Task: estimate the HSE06 result for the (0 0 1) surface of yttrium niobium silicide (YNbSi) [I4/mmm, no. 139] (slab thickness = 15.5 Å) (remark: doubtful: it includes the strain energy of another functional's geometry).
Answer: γ_surf 0.80 J/m^2

Q: What does r2SCAN give for the (1 0 0) surface of LaY2In intermetallic [I-4m2, no. 119] (slab thickness = 9.5 Å)?
A: The γ_surf is 0.89 J/m^2.

Task: estimate the PBEsol result for the (1 1 0) surface of MgCo5Ga4 intermetallic [P4/mmm, no. 123] (slab thickness = 6.1 Å).
Answer: γ_surf 1.84 J/m^2

Q: What does r²SCAN+D3(BJ)-ATM give for the Ba4N2HBr(11-20) surface [R-3m, no. 166] (slab thickness = 8.0 Å)?
A: The γ_surf is 0.46 J/m^2.

Task: estimate the SevenNet-0 (machine-learned potential) result for the (1 0 0) surface of rubidium magnesium silver telluride (RbMgAgTe2) [I-4m2, no. 119] (slab thickness = 9.0 Å) (remark: doubtful: the cells may differ in a second way, such as a distortion that only some of them made, so their differences needn't come from the stated change).
Answer: γ_surf 0.20 J/m^2

Q: What does LDA give for the (1 1 0) surface of magnesium copper phosphide (MgCuP) [F-43m, no. 216] (slab thickness = 8.2 Å) (remark: doubtful: it includes the strain energy of another functional's geometry)?
A: The γ_surf is 0.87 J/m^2.

Q: What does r²SCAN+rVV10 give for the (10-10) surface of FePt5 intermetallic [P-62m, no. 189] (slab thickness = 16.5 Å)?
A: The γ_surf is 2.57 J/m^2.

Q: What does r²SCAN+rVV10 give for the Ni2Ti2GeSi(0 1 0) surface [Pmc21, no. 26] (slab thickness = 21.1 Å)?
A: The γ_surf is 2.74 J/m^2.

Q: What does LDA give for the (1 0 0) surface of Ta2PtPd4 intermetallic [C2/m, no. 12] (slab thickness = 8.9 Å) (remark: doubtful: it includes the strain energy of another functional's geometry)?
A: The γ_surf is 2.69 J/m^2.

Task: estimate the PBEsol result for the (1 0 0) surface of gallium aluminum phosphide (Ga3Al2P5) [C2, no. 5] (slab thickness = 17.2 Å).
Answer: γ_surf 1.34 J/m^2

Task: estimate the Stillinger-Weber (force field) result for the Hg3STe2(1 0 0) surface [Cmc21, no. 36] (slab thickness = 20.0 Å).
Answer: γ_surf 0.45 J/m^2

Task: estimate the HSE12s result for the (110) surface of PtAl3 [Pnma] (7.6 Å film) (remark: doubtful: it includes the strain energy of another functional's geometry).
Answer: γ_surf 1.27 J/m^2

Task: estimate the HISS result for the (11-20) surface of calcium niobium oxide (CaNbO3) [R3c, no. 161] (slab thickness = 5.6 Å) (remark: doubtful: it includes the strain energy of another functional's geometry).
Answer: γ_surf 1.15 J/m^2

Q: What does r2SCAN give for the Ga2AsBi(1 1 0) surface [I-42d, no. 122] (slab thickness = 19.1 Å)?
A: The γ_surf is 0.54 J/m^2.

Task: estimate the r2SCAN result for the Sn4GeTe5(1 1 0) surface [I4, no. 79] (slab thickness = 13.9 Å).
Answer: γ_surf 0.22 J/m^2

Task: estimate the Stillinger-Weber (force field) result for the Zn3S2Se(1 1 0) surface [Cmc21, no. 36] (slab thickness = 11.3 Å).
Answer: γ_surf 1.06 J/m^2

Task: estimate the HSE12s result for the (001) surface of Ra2GeO4 [I4/mmm] (6.7 Å film) (remark: doubtful: it includes the strain energy of another functional's geometry).
Answer: γ_surf 0.21 J/m^2

Task: estimate the r2SCAN result for the holmium dodecaboride(0 0 1) surface [Fm-3m, no. 225] (slab thickness = 3.7 Å) (remark: doubtful).
Answer: γ_surf 3.84 J/m^2

Task: estimate the PET-OMat-S (machine-learned potential) result for the (10-10) surface of Co7Ni2 intermetallic [P-31m, no. 162] (slab thickness = 11.0 Å).
Answer: γ_surf 2.46 J/m^2

Task: estimate the PBEsol+D3 result for the rubidium trichlorostannate(1 0 0) surface [P21/m, no. 11] (slab thickness = 16.5 Å) (remark: doubtful: it includes the strain energy of another functional's geometry).
Answer: γ_surf 0.28 J/m^2

Q: What does LDA give for the (1 1 0) surface of Hf2TaNi intermetallic [P4/mmm, no. 123] (slab thickness = 13.2 Å) (remark: doubtful: it includes the strain energy of another functional's geometry)?
A: The γ_surf is 2.37 J/m^2.

Task: estimate the MACE-MPA-0 (machine-learned potential) result for the (001) surface of ScAu2Si [Cmcm] (3.5 Å film).
Answer: γ_surf 1.29 J/m^2

Task: estimate the BLYP result for the (100) surface of LaCoBN [P4/nmm] (16.6 Å film) (remark: doubtful: it includes the strain energy of another functional's geometry).
Answer: γ_surf 1.35 J/m^2

Task: estimate the BEEF-vdW result for the (1 1 0) surface of Co2Pt intermetallic [I4/mmm, no. 139] (slab thickness = 7.4 Å) (remark: doubtful: it includes the strain energy of another functional's geometry).
Answer: γ_surf 2.15 J/m^2